[r²SCAN] Co₂FeV (P4/mmm, tetragonal): rms group velocity of electrons at the Fermi energy = 3.61 10⁵ m/s, plasma frequency for light polarized along a = 5.05 eV, b-axis plasma frequency = 5.05 eV, ωp,c = 4.21 eV
[r²SCAN] Al₂Ru₂CoTi (P3m1, trigonal): rms group velocity of electrons at the Fermi energy = 4.16 10⁵ m/s, plasma frequency for light polarized along a = 3.74 eV, b-axis plasma frequency = 3.74 eV, ωp,c = 3.10 eV
[r²SCAN] Ni₂TiZr (Amm2, orthorhombic): rms group velocity of electrons at the Fermi energy = 3.37 10⁵ m/s, plasma frequency for light polarized along a = 2.96 eV, b-axis plasma frequency = 3.78 eV, ωp,c = 2.99 eV
[r²SCAN] RhLu (Pm3̄m, cubic): rms group velocity of electrons at the Fermi energy = 7.30 10⁵ m/s, plasma frequency for light polarized along a = 4.98 eV, b-axis plasma frequency = 4.98 eV, ωp,c = 4.98 eV
[r²SCAN] Ni₄Co₂Ta₃ (I4/mmm, tetragonal): rms group velocity of electrons at the Fermi energy = 2.86 10⁵ m/s, plasma frequency for light polarized along a = 3.35 eV, b-axis plasma frequency = 3.35 eV, ωp,c = 1.97 eV
[r²SCAN] full-Heusler SnZrNi₂: rms group velocity of electrons at the Fermi energy = 4.38 10⁵ m/s, plasma frequency for light polarized along a = 4.00 eV, b-axis plasma frequency = 4.00 eV, ωp,c = 4.00 eV
[r²SCAN] HfTaCo3Ga (Cmc21): rms group velocity of electrons at the Fermi energy = 1.15 10⁵ m/s, plasma frequency for light polarized along a = 1.20 eV, b-axis plasma frequency = 1.21 eV, ωp,c = 1.89 eV
[r²SCAN] CoPaSi (Pnma, orthorhombic): rms group velocity of electrons at the Fermi energy = 1.58 10⁵ m/s, plasma frequency for light polarized along a = 0.62 eV, b-axis plasma frequency = 0.50 eV, ωp,c = 0.73 eV
[r²SCAN] Ni₄W₃Ta₂ (I4mm, tetragonal): rms group velocity of electrons at the Fermi energy = 3.10 10⁵ m/s, plasma frequency for light polarized along a = 3.39 eV, b-axis plasma frequency = 3.39 eV, ωp,c = 2.49 eV
[r²SCAN] La2Ir3Al9 (Cmcm): rms group velocity of electrons at the Fermi energy = 4.04 10⁵ m/s, plasma frequency for light polarized along a = 3.46 eV, b-axis plasma frequency = 3.08 eV, ωp,c = 2.13 eV
[r²SCAN] Al₂Os₂FeTi (P3̄m1, trigonal): rms group velocity of electrons at the Fermi energy = 2.17 10⁵ m/s, plasma frequency for light polarized along a = 1.81 eV, b-axis plasma frequency = 1.81 eV, ωp,c = 1.78 eV
[r²SCAN] Al₈Lu₃Tm (P3m1, trigonal): rms group velocity of electrons at the Fermi energy = 4.95 10⁵ m/s, plasma frequency for light polarized along a = 4.05 eV, b-axis plasma frequency = 4.05 eV, ωp,c = 4.49 eV